According to r2SCAN, Fe3Pd6Al (space group P21/m) has a magnetic moment of 1.11 μ_B/atom. According to r2SCAN, Rh6PtSn (space group C2/m) has an average Bader volume per Rh atom of 14.5 Å³, an average Bader volume per Pt atom of 16.0 Å³ and an average Bader volume per Sn atom of 14.0 Å³. According to r2SCAN, Sr2Ir7In12 (space group P-6) has a formation energy per atom of -0.33 eV per atom. At the r2SCAN level, Ca2Pt4CuAs3 (space group P-4m2) shows an interband contribution to ε2 at 0.5 eV of 36, an interband contribution to ε2 at 0.75 eV of 21, an interband contribution to ε2 at 1 eV of 19, an interband contribution to ε2 at 1.25 eV of 17, an interband contribution to ε2 at 1.5 eV of 18 and an interband contribution to ε2 at 2 eV of 15. According to r²SCAN+U shifted to the HSE06 gap, AgVO(AsO4) (space group C2/c) has a calculated blueshift of the absorption onset from the bandgap of 0.02 eV, a direct absorption onset at α = 10 μm⁻¹ of 1.90 eV, an α_direct at λ = 589 nm of 9.9 per μm and a maximum theoretical PV efficiency for a 0.5-micrometer-thick absorber (direct absorption only) of 25.7 %. According to r2SCAN, CsLi2F3 (space group Cmcm) has an energy spacing of the two uppermost valence bands of 0.00 eV. According to r2SCAN, La2TiVN5 (space group Cmc21) has an average volume per atom of 13.6 Å³/atom. At the r2SCAN level, Y2Ga6Al (space group P-3m1) shows a shear modulus G of 33.8 GPa, a Young's modulus of 89.2 GPa, a Poisson's ratio (μ) of 0.32, a calculated density of 6.11 g/cm3, a modulus of hydrostatic compression of 81.1 GPa and a universal elastic anisotropy index of 1.8. According to r2SCAN, Ta3VMo (space group C2/m) has a worst-axis resistivity scaling figure of merit ρ0 × λ of 16.1 ×10⁻¹⁶ Ω m². At the r²SCAN+rVV10 shifted to the HSE06 gap level, Rb2Nd2NpS6 (space group C2/m) (remark: 4f levels left out) shows a direct absorption onset at α = 1 μm⁻¹ of 3.13 eV, a calculated blueshift of the absorption onset from the bandgap of 0.19 eV, a direct absorption onset at α = 10 μm⁻¹ of 3.90 eV, an α_direct at λ = 589 nm of 0.00 per μm and a maximum theoretical PV efficiency for a 0.5-micrometer-thick absorber (direct absorption only) of 2.3 %. According to r2SCAN, La2WO6 (space group P21/c) has a me* (DOS) of 2.2 m_0, a 300 K effective density of conduction-band states NC of 8.3e+19 cm⁻³, an energy of the next conduction band above the lowest one of 0.20 eV, a valence-band hole effective mass of 5.8 m_0, a hole density-of-states effective mass of 8.6 m_0 and an effective DOS Nv (T = 300 K) of 6.4e+20 cm⁻³. According to r2SCAN, Cu9Ag (space group Pmmm) has a Cu 3d partial density of states at the Fermi level per eV per Cu atom of 0.095 and an Ag 4d partial density of states at the Fermi level per eV per Ag atom of 0.047.